monoclinic KAuBr3 [No. 12] / PET-OMat-S+D3(BJ) (machine-learned potential) (remark: without LO-TO splitting) / highest phonon wavenumber at q = 0 (without LO–TO splitting) 235 cm⁻¹
tetragonal TiPd3Zn2 [No. 123], (101) slab, 11.0 Å thin film / AM05 (remark: doubtful: it includes the strain energy of another functional's geometry) / surface energy 2.1 J m⁻²
rhombohedral Zr2VAl3 [No. 166], neutral aluminum antisite on the zirconium site, 24-atom supercell / DFT-r2SCAN / DOS within ~0.4 eV of E_F 0.728 states/eV per atom
monoclinic CaAl2SiO6 [No. 9], nickel substituting for aluminum (6-fold site), site fraction 1/8 / HISS (remark: doubtful) / theoretical width of the largest electronic gap close to E_F 3.184 eV
monoclinic Fr3CuAg2Sb2 [No. 12] / DFT-PBEsol / V/N 36 Å^3/atom
tetragonal Mg2AuSn [No. 123] / HSE03+SOC (remark: doubtful) / DOS within ~0.2 eV of E_F 0.307 states/eV per atom
monoclinic AgBiW2O8 [No. 12], neutral bismuth self-interstitial, 24-atom supercell / DFT-r2SCAN / max. displacement of host atoms 2.732 Å
ScHfN2 [P63/mmc] / HISS / DOS within ~0.4 eV of E_F 0.225 states/eV per atom